First-principles data

r2SCAN meta-GGA gives monoclinic Al3GaZn (P21/m) a real dielectric function ε1(633 nm) of -54 and a dielectric loss factor ε″ at 633 nm wavelength of 18.
r2SCAN meta-GGA gives monoclinic Ni4Sn2Y3 (C2/m) a real dielectric function ε1(633 nm) of -3.4 and a dielectric loss factor ε″ at 633 nm wavelength of 17.
r2SCAN meta-GGA gives orthorhombic Ca2Cu3Si5 (Ibam) a real dielectric function ε1(633 nm) of 8.6 and a dielectric loss factor ε″ at 633 nm wavelength of 20.
r²SCAN+rVV10 gives tetragonal zirconium monotelluride (ZrTe) (P4/nmm) a real dielectric function ε1(633 nm) of 6.0 and a dielectric loss factor ε″ at 633 nm wavelength of 13.
r2SCAN meta-GGA gives tetragonal GaIn4Mg5 (P4/mmm) a real dielectric function ε1(633 nm) of -24 and a dielectric loss factor ε″ at 633 nm wavelength of 36.
r2SCAN meta-GGA gives tetragonal Co2MgSi (P4/mmm) a real dielectric function ε1(633 nm) of -1.9 and a dielectric loss factor ε″ at 633 nm wavelength of 23.
r2SCAN meta-GGA gives tetragonal AlMgRh4Zn2 (P4/mmm) a real dielectric function ε1(633 nm) of -1.6 and a dielectric loss factor ε″ at 633 nm wavelength of 13.
r2SCAN meta-GGA gives tetragonal CuRh3Zn4 (I4/mmm) a real dielectric function ε1(633 nm) of -4.9 and a dielectric loss factor ε″ at 633 nm wavelength of 19.
r²SCAN+rVV10 predicts that monoclinic Ba2GeNSn (P21/m) has a real dielectric function ε1(633 nm) of 7.6 and a dielectric loss factor ε″ at 633 nm wavelength of 9.3.
r2SCAN meta-GGA gives tetragonal Ge2RhY2 (P4/mbm) a real dielectric function ε1(633 nm) of 9.1 and a dielectric loss factor ε″ at 633 nm wavelength of 15.
r2SCAN meta-GGA predicts that tetragonal AlCo4 (I4/m) has a real dielectric function ε1(633 nm) of -7.8 and a dielectric loss factor ε″ at 633 nm wavelength of 17.
r2SCAN meta-GGA gives tetragonal Rh3W2Zn (P4/mmm) a real dielectric function ε1(633 nm) of 0.76 and a dielectric loss factor ε″ at 633 nm wavelength of 32.
r²SCAN+rVV10 predicts that Au2AsTe (Cm) has a real dielectric function ε1(633 nm) of 7.8 and a dielectric loss factor ε″ at 633 nm wavelength of 12.
r2SCAN meta-GGA gives tetragonal Rh3RuSc4 (I4/mmm) a real dielectric function ε1(633 nm) of -5.7 and a dielectric loss factor ε″ at 633 nm wavelength of 11.
r2SCAN meta-GGA gives monoclinic In2Zn4Zr3 (C2/m) a real dielectric function ε1(633 nm) of 3.2 and a dielectric loss factor ε″ at 633 nm wavelength of 18.
r2SCAN meta-GGA predicts that trigonal AlLaNiPd (P-3m1) has a real dielectric function ε1(633 nm) of -0.85 and a dielectric loss factor ε″ at 633 nm wavelength of 13.
r2SCAN meta-GGA gives tetragonal IrZn4Zr5 (P4/mmm) a real dielectric function ε1(633 nm) of 1.8 and a dielectric loss factor ε″ at 633 nm wavelength of 27.
r2SCAN meta-GGA gives Mg4Ag3Au2 (C2/m) a real dielectric function ε1(633 nm) of -16 and a dielectric loss factor ε″ at 633 nm wavelength of 13.
r2SCAN meta-GGA predicts that monoclinic Ca8CuIn2 (C2/m) has a real dielectric function ε1(633 nm) of -6.5 and a dielectric loss factor ε″ at 633 nm wavelength of 11.
r2SCAN meta-GGA gives orthorhombic AuGa4PdSr2 (Amm2) a real dielectric function ε1(633 nm) of -5.9 and a dielectric loss factor ε″ at 633 nm wavelength of 11.
r2SCAN meta-GGA gives rhombohedral AuLaPdZn (R3m) a real dielectric function ε1(633 nm) of -8.1 and a dielectric loss factor ε″ at 633 nm wavelength of 11.
r2SCAN meta-GGA predicts that C15 Pd2Sr has a real dielectric function ε1(633 nm) of -0.84 and a dielectric loss factor ε″ at 633 nm wavelength of 24.
r2SCAN meta-GGA predicts that rhombohedral IrPd2Sc4 (R-3m) has a real dielectric function ε1(633 nm) of -1.6 and a dielectric loss factor ε″ at 633 nm wavelength of 13.
r2SCAN meta-GGA predicts that orthorhombic AlHfIr (Cmcm) has a real dielectric function ε1(633 nm) of 2.3 and a dielectric loss factor ε″ at 633 nm wavelength of 15.